Compound	Space group	Functional	Shear modulus G [GPa]	Tensile modulus [GPa]
rhombohedral Ni3Fe6TeO15	No. 146	r2SCAN+U	87	229
tetragonal Ca3Co5Al2Si5	No. 107	r2SCAN	78	190
CaCu6O8	Fm-3m	r2SCAN	45	123
tetragonal ErCrCoSi2	No. 129	PBEsol	75	193
rhombohedral Pb2SbBr	No. 166	r2SCAN+rVV10	19	50
BaFeSi4O10	P4/ncc	r2SCAN+U	29	77
ErMnSi	P4/nmm	r2SCAN	67	160
orthorhombic Ti3BO	No. 63	PBEsol	125	313